Simulation summary

Within HSE06, orthorhombic copper zinc germanium selenide (Cu2ZnGeSe4) (space group Fmm2) is found to have a strong-absorption edge at α = 10 × 10⁴ cm⁻¹ of 1.753 eV, a reflectivity R(λ = 589 nm) of 31.12 %, a n at 589 nm of 3.256, an absorption index k at 589 nm of 0.892, a n at 193 nm of 2.437 and an absorption index k at 193 nm of 1.648.

Within r2SCAN, orthorhombic Cs2MgZnAg2S4 (space group C222) is found to have a strong-absorption edge at α = 10 × 10⁴ cm⁻¹ of 3.627 eV, a reflectivity R(λ = 589 nm) of 15.64 %, a n at 589 nm of 2.308, an absorption index k at 589 nm of 0.000, a n at 193 nm of 1.903 and an absorption index k at 193 nm of 1.305.